Calculated properties

Formula & Symmetry & Case & Functional & Result \\
\hline
selenium disulfide (SeS2) & C2, #5 & neutral Li in an interstitial position (Li(i)), 24-atom cell & PBE+D3 & theoretical gap between filled and empty levels 0.149 eV \\
GaAlPSb & Cm, #8 & Ni-on-Al substitution (Ni(Al)), under -1.5% of biaxial strain in the (10-10) plane (on the ordered crystal's own axes), 1 in 9 & HSE06 & theoretical gap between filled and empty levels 0.000 eV; net spin moment of the cell 1 μB; largest spin moment on one atom 0.844 μB \\